[rev-vdW-DF2] MoReTe4 (P-6m2, no. 187): crystallographic density Dx = 8.604 g/cm^3, mean nearest-neighbour (NN) spacing = 2.719 Å, a-axis length = 3.588 Å, cell length c = 13.72 Å, average distance from the Te site to its 3 nearest neighbors = 2.719 Å
[r2SCAN] HgZn3Se4 (P3m1): crystallographic density Dx = 6.075 g/cm^3, mean nearest-neighbour (NN) spacing = 2.478 Å, a-axis length = 4.076 Å, cell length c = 13.54 Å, average distance from the Se site to its 4 nearest neighbors = 2.514 Å
[PBE] RbLiS2 (P3m1): crystallographic density Dx = 2.357 g/cm^3, mean nearest-neighbour (NN) spacing = 2.618 Å, a-axis length = 4.668 Å, cell length c = 23.38 Å, average distance from the Rb site to its 6 nearest neighbors = 3.261 Å
[PBEsol] AgCrSnS4 (P2/m, no. 10): crystallographic density Dx = 4.802 g/cm^3, mean nearest-neighbour (NN) spacing = 2.465 Å, a-axis length = 6.257 Å, b-axis lattice constant = 3.583 Å, cell length c = 6.276 Å, conventional unit-cell parameter β = 90.64 deg [expt.: AgCrSnS4 (spinel, Fd-3m): density 4.752 g/cm³ (X-ray density)]
[PBE] ZrSiO4 (P-42_1m, no. 113): crystallographic density Dx = 4.859 g/cm^3, mean nearest-neighbour (NN) spacing = 1.846 Å, a-axis length = 4.550 Å, cell length c = 6.052 Å, average distance from the Zr site to its 6 nearest neighbors = 2.093 Å [expt.: ZrSiO4 (zircon, I41/amd): density 4.7 g/cm³ (298 K)]
[PBE+D3(BJ)] Ga4GeTe8 (C2/m): crystallographic density Dx = 5.248 g/cm^3, mean nearest-neighbour (NN) spacing = 2.644 Å, a-axis length = 19.15 Å, b-axis lattice constant = 4.124 Å, cell length c = 13.07 Å, conventional unit-cell parameter β = 122.8 deg
[PBE] SrPd2As2 (P4/nmm, no. 129): crystallographic density Dx = 7.304 g/cm^3, mean nearest-neighbour (NN) spacing = 2.719 Å, a-axis length = 4.486 Å, cell length c = 10.17 Å, average first-shell bond length around the Pd site = 2.577 Å
[PBEsol] HfZrO4 (I41md): crystallographic density Dx = 7.369 g/cm^3, mean nearest-neighbour (NN) spacing = 2.078 Å, a-axis length = 6.833 Å, cell length c = 6.443 Å, average distance from the Zr site to its 6 nearest neighbors = 2.098 Å
[rev-vdW-DF2] SiGe (R-3m): crystallographic density Dx = 4.713 g/cm^3, mean nearest-neighbour (NN) spacing = 2.577 Å, a-axis length = 2.870 Å, cell length c = 29.84 Å, average first-shell bond length around the Si site = 2.577 Å
[PBE] SrNaIn2 (Fm-3m, no. 225), -2.4% uniaxial deformation along [110]: crystallographic density Dx = 4.633 g/cm^3, mean nearest-neighbour (NN) spacing = 3.391 Å, shortest bond length from In to its first coordination sphere = 3.385 Å, distance from In to its farthest first-shell neighbor = 3.436 Å, mean ε_trans = 1.040 %
[rev-vdW-DF2] MnCl2 (Fm-3m, no. 225) (remark: not the ground state): crystallographic density Dx = 3.347 g/cm^3, mean nearest-neighbour (NN) spacing = 2.727 Å, a-axis length = 6.297 Å, shortest interatomic distance involving Mn = 2.727 Å [expt.: MnCl2 (hexagonal, R-3m): density 2.98 g/cm³ (298 K)]
[LDA] B1 KF: crystallographic density Dx = 2.823 g/cm^3, mean nearest-neighbour (NN) spacing = 2.576 Å, a-axis length = 5.151 Å, average distance from the K site to its 6 nearest neighbors = 2.576 Å [expt.: density 2.5 g/cm³ (given as relative density), a = 5.33 Å]
[PBEsol] Pb2SiN4 (Imma, no. 74): crystallographic density Dx = 9.198 g/cm^3, mean nearest-neighbour (NN) spacing = 2.011 Å, a-axis length = 6.224 Å, b-axis lattice constant = 6.425 Å, cell length c = 9.003 Å, average first-shell bond length around the Pb site = 2.231 Å
[PBE] SrBiCuSe3 (Cmcm): crystallographic density Dx = 6.412 g/cm^3, mean nearest-neighbour (NN) spacing = 2.697 Å, a-axis length = 4.175 Å, b-axis lattice constant = 13.54 Å, cell length c = 10.94 Å, average first-shell bond length around the Se site = 2.543 Å
[r2SCAN] K3PCl6 (Fm-3m): crystallographic density Dx = 2.003 g/cm^3, mean nearest-neighbour (NN) spacing = 2.726 Å, a-axis length = 10.62 Å, average distance from the P site to its 6 nearest neighbors = 2.405 Å
[rev-vdW-DF2] GaBAs2 (P-6m2, no. 187): crystallographic density Dx = 4.086 g/cm^3, mean nearest-neighbour (NN) spacing = 2.190 Å, a-axis length = 3.793 Å, cell length c = 7.516 Å, average distance from the As site to its 3 nearest neighbors = 2.190 Å